Calculated properties

With ωB97M-V//r²SCAN+rVV10, we obtain for CO on mixed terminal-Cl/bridging-OH chlorinated α-Al2O3(0001) at 5.1 and 5.1 per nm² respectively (coverage 0.73 per nm², intact) (remark: not checked against measurements) an E_ads (negative for stable adsorption) of -0.22 eV.

Calculations on PtCl2(CO)2 adsorbed on Si-terminated PtSi(011) (axes b < a < c) precovered with 3.8 N(CH3)2 per nm² (1.58 nm² cell) with RPBE//rev-vdW-DF2 (remark: the same calculation in rev-vdW-DF2 missed its lab check on clean surfaces; an adsorbed state may be short-lived; it may split as it lands) yield an adsorption energy (negative values indicate binding) of 1.10 eV.